Computed values

the study of a defect (r²SCAN, against HSE06's band edges) run on 2H-SiC (P63mc), Ir on Si's site finished: E_f(defect) at E_F = (E_V + E_C)/2 for the most favorable chemical potentials = 4.83 eV
the study of a defect (r²SCAN+rVV10, against HSE06's band edges) run on Cd7ZnTe8 (F-43m), substitutional lithium impurity at the cadmium site (Li_Cd) finished: E_f(defect) at E_F = (E_V + E_C)/2 for the most favorable chemical potentials = 0.15 eV, formation energy of the defect on its preferred site (Fermi level at midgap, most favourable chemical potentials) = 0.15 eV
the study of a defect (r²SCAN+rVV10, against HSE06's band edges) run on Sb2Te3 (R-3m), Co on Sb's site finished: E_f(defect) at E_F = (E_V + E_C)/2 for the most favorable chemical potentials = 0.53 eV, formation energy of the defect on its preferred site (Fermi level at midgap, most favourable chemical potentials) = 0.53 eV
the study of a defect (r²SCAN+rVV10, against HSE06's band edges) run on Cd4Se3S (Pmn21), substitutional bismuth impurity at the selenium site (Bi_Se) finished: E_f(defect) at E_F = (E_V + E_C)/2 for the most favorable chemical potentials = 1.52 eV
the study of a defect (r²SCAN, against HSE06's band edges) run on SrCa2O3 (P-3m1), phosphorus at an interstitial site (P_i) finished: E_f(defect) at E_F = (E_V + E_C)/2 for the most favorable chemical potentials = 5.36 eV, midgap interstitial formation energy E_form relative to the elemental phase = 4.50 eV
the study of a defect (r²SCAN+rVV10, against HSE06's band edges) run on Cd2Sn2SbAs3 (C2), Ge on Sb's site finished: E_f(defect) at E_F = (E_V + E_C)/2 for the most favorable chemical potentials = 0.83 eV, formation energy of the defect on its preferred site (Fermi level at midgap, most favourable chemical potentials) = 0.83 eV
the study of a defect (r²SCAN, against HSE06's band edges) run on orthorhombic Zr3N4, substitutional arsenic impurity at the zirconium site (As_Zr) finished: E_f(defect) at E_F = (E_V + E_C)/2 for the most favorable chemical potentials = 2.91 eV
the study of a defect (r²SCAN, against HSE06's band edges) run on KBiW2O8 (C2/c), substitutional nitrogen impurity at the oxygen site (N_O) finished: E_f(defect) at E_F = (E_V + E_C)/2 for the most favorable chemical potentials = 2.44 eV